First-principles data

Compound; Symmetry; System; Method; Remark; Result
InPt2U; Fm-3m; -; DFT (PBEsol); not the ground state; bulk modulus 162 GPa
C6Br6; P21/c; +1.5% biaxial strain in the (100) plane, other dimensions held; r2SCAN50; -; computed band gap 6.27 eV
Al4Co3Ru; P4/mmm; -; DFT (PBEsol); -; density of states within about 0.2 eV of the Fermi level 0.326 states/eV per atom
Au3InNi; I4mm; at 5 GPa; DFT (PBEsol); -; volume 15.9 Å³/atom
GeMnRhRu; F-43m; -3% biaxial strain in the (001) plane; DFT (PBEsol); -; net magnetic moment 1.00 μB/atom
MgZr3O; Cmcm; -; TM; doubtful: it includes the strain energy of another functional's geometry; formation energy -1.12 eV/atom
ordered Ba0.5Sr0.5Ga; C2; -; DFT (r2SCAN); -; volume 36.9 Å³/atom
Sn2NbS6; -; sheet; DFT (PBEsol); without LO-TO splitting; highest zone-center phonon frequency 334 cm-1
Ge2MgO5; Cmcm; -; hybrid DFT (HSE06); -; computed band gap 4.43 eV
GeSi3C3Sn; P3m1; -2% uniaxial strain along [0001]; DFT (r2SCAN); -; volume 13.9 Å³/atom
HgSn2Sr; Cmcm; -; AM05; doubtful: it includes the strain energy of another functional's geometry; formation energy -0.44 eV/atom
BaIrRhSn2; P4/nmm; -; SCAN; -; volume 22.9 Å³/atom
CrF6Fr; R-3m; spins alternating (0001) planes; DFT (PBEsol); -; computed band gap 0.00 eV
HfNiTi; Pnma; -; DFT (r2SCAN); -; "shear modulus (Hill average) 44.85 GPa; Young's modulus (Hill average) 122.0 GPa; Poisson's ratio (Hill average) 0.360; longitudinal speed of sound in a polycrystal 4.627 km/s; transverse speed of sound in a polycrystal 2.162 km/s; elastic Debye temperature 285.0 K"
CdCs4MgSn2; C2/m; -; SOGGA; without LO-TO splitting; highest zone-center phonon frequency 287 cm-1
Ca2Sb2Sr2Te; I4/mmm; -; BEEF-vdW; -; formation energy -0.95 eV/atom